| Compound | Symmetry | Method | Polycrystalline shear wave velocity [km s⁻¹] | Debye temperature from elastic constants [K] |
|---|---|---|---|---|
| W6PbGe2P3 | Cmm2 | PET-OMAD-S (machine-learned potential) | 2.820 | 371.0 |
| triclinic BiLa3Sc4O12 | P1 | MACE-MPA-0 (machine-learned potential) | 3.361 | 463.8 |
| triclinic NbIO4F2 | P1 | rVV10 | 2.386 | 316.6 |
| monoclinic Ag2CuGd3O6 | C2/m | MACE-MPA-0 (machine-learned potential) | 2.116 | 274.7 |
| monoclinic RbGeH2 | C2 | HSE06 | 1.048 | 119.3 |
| monoclinic ordered Cs0.5K0.5AgO2 | C2 | MACE-MPA-0 (machine-learned potential) | 1.546 | 178.1 |
| monoclinic CdMg2Ba3O6 | C2 | MACE-MPA-0+D3(BJ) (machine-learned potential) | 2.445 | 311.2 |
| BaSrZn2O4 | Pmn21 | rigid-ion Morse (force field) | 2.567 | 348.8 |